formula & space group & case & theory & remark & result & experimental value \\
\hline
antifluorite Mg2Ge & - & - & DFT-LDA & - & volume 20.7 Å³/atom & - \\
BiMn & Cmcm, no. 63 & - & DFT (PBEsol) & - & density 10.08 g/cm³; mean distance to the nearest neighbour 2.815 Å; lattice constant a 4.221 Å; lattice constant b 7.318 Å; lattice constant c 5.629 Å; mean distance from the Bi site to its 8 nearest neighbours 3.042 Å & BiMn (NiAs type, P63/mmc): density = 9040 kg/m³, or 9.04 g/cm³ \\
Ni3O4 & Fd-3m & - & DFT (PBE) & - & density of states within about 0.4 eV of the Fermi level 0.700 states/eV per atom & - \\
Co7Mn & P4/mmm, no. 123 & biaxially strained by -2.4% in the (001) plane & MEAM (force field) & - & energy relative to the unstrained cell 10.45 meV/atom; mean in-plane stress, positive in tension -6.431 GPa & - \\
ordered Ba0.5Ca0.5F2 & P4/mmm, no. 123 & biaxially strained by +1% in the (001) plane & DFT (PBE) & - & volume 17.4 Å³/atom & - \\
Be3La2P4 & P-6m2 & -0.75% biaxial strain in the (0001) plane & DFT (PBE) & - & lattice constant a 7.370 Å; lattice constant c 4.235 Å; density 3.574 g/cm³; mean distance to the nearest neighbour 2.295 Å; shortest distance from Be to its first shell of neighbours 2.035 Å; longest distance from Be to its first shell of neighbours 2.171 Å & - \\
MnFeCo4Ni2 & P3m1 & +1% biaxial strain in the (0001) plane & MEAM (force field) & - & volume 11.4 Å³/atom & - \\
FeTlCs2F6 & Fm-3m, no. 225 & +3.38% [110]/[001] shear strain & DFT (PBE) & - & magnetic moment 0.50 μB/atom & - \\
ordered WSe1.25Te0.75 & P3m1, no. 156 & biaxially strained by -0.75% in the (0001) plane & PET-MAD-S 1.6+D3(BJ) (machine-learned potential) & - & energy relative to the unstrained cell 1.456 meV/atom; mean in-plane stress, positive in tension -1.415 GPa & - \\
ordered Hf0.5Zr0.5BiBr & - & free-standing 2D crystal & HSE06 hybrid DFT & doubtful: this k-mesh is coarse for a metal & work function 4.42 eV & - \\
Os & P63/mmc & +2% uniaxial strain along [11-20], other dimensions held & DFT (PBEsol) & without LO-TO splitting & highest zone-center phonon 215 cm-1 & - \\
Sn7Si5 & C2, no. 5 & - & optB88-vdW & - & formation energy 0.13 eV/atom & - \\
SrBi2O6 & P-31m & - & DFT (PBEsol) & without LO-TO splitting & highest zone-center phonon 559 cm-1 & - \\
LuCs3Cl3Br3 & R3m, no. 160 & at 1.5 GPa & RPBE & - & calculated band gap 4.93 eV & - \\
zinc-blende HfC & - & - & SCAN & - & calculated band gap 0.57 eV & - \\
ordered Hg0.5Zn0.5Te & R3m, no. 160 & biaxially strained by +3.6% in the (11-20) plane & DFT (PBE) & - & energy relative to the unstrained cell 17.55 meV/atom; mean in-plane stress, positive in tension 2.330 GPa & - \\
SnTiBa2Se6 & P4/mmm, no. 123 & - & RPBE & doubtful: it includes the strain energy of another functional's geometry & formation energy -1.01 eV/atom & - \\
AlGa2P3 & Cm, no. 8 & Cm ordering, 44% unlike pairs & DFT (PBE) & - & formation energy -0.49 eV/atom & - \\
fcc Cu & - & +3% [111] uniaxial strain, lateral dimensions fixed & PET-OMat-S (machine-learned potential) & - & energy relative to the unstrained cell 7.445 meV/atom; uniaxial stress, positive in tension 6.455 GPa & - \\
TaBiPb2O6 & P4/mmm, no. 123 & at 9 GPa & SevenNet-0 (machine-learned potential) & - & volume 14.6 Å³/atom & - \\
Ru3LaGeSi & P6/mmm, no. 191 & - & SevenNet-l3i5 (machine-learned potential) & - & volume 17.4 Å³/atom & - \\
CuPt-type In0.5Ga0.5As & - & - & DFT (PBE) & - & bulk modulus 53 GPa & - \\
InScLi2I6 & Fm-3m, no. 225 & - & DFT (PBE) & - & volume 46.4 Å³/atom & - \\
SnHfO4 & Pnc2, no. 30 & - & DFT (PBEsol) & - & formation energy -2.69 eV/atom & - \\
ordered Ga0.5Al0.5N & Cm, no. 8 & -3.6% biaxial strain parallel to (100), zero out-of-plane strain & DFT (PBE) & - & hole mass (harmonic mean over directions) 0.654 m_e; energy relative to the unstrained cell 45.79 meV/atom; mean in-plane stress, positive in tension -19.61 GPa & - \\
NbTaC & P2/m, no. 10 & - & PET-OMat-S (machine-learned potential) & - & shear modulus (Hill average) 99.35 GPa; Young's modulus (Hill average) 259.3 GPa; highest zone-centre vibration of the computed cell 661.5 cm⁻¹; energy relative to the Pm order 1.078 meV/atom & - \\
OsNa2Cl3Br3 & Fmm2, no. 42 & - & r2SCAN meta-GGA & doubtful: it includes the strain energy of another functional's geometry & formation energy -1.09 eV/atom & - \\
In2TeSe & P63mc & - & GW (G0W0@PBE) & - & calculated smallest direct gap 0.626 eV & - \\
cubic SrF2 & Fm-3m, no. 225 & - & DFT-LDA & - & calculated smallest direct gap 7.013 eV & - \\
Ge3SiC2 & P3m1 & - & WC & - & density of states within about 0.2 eV of the Fermi level 0.205 states/eV per atom & - \\
Al2Sc5N7 & C2/m, no. 12 & - & DFT-LDA & - & calculated band gap 0.26 eV & - \\
ordered WSe1.75Te0.25 & Pm, no. 6 & biaxially strained by -0.8% in the (001) plane & GFN1-xTB (tight binding) & - & calculated band gap 0.93 eV & - \\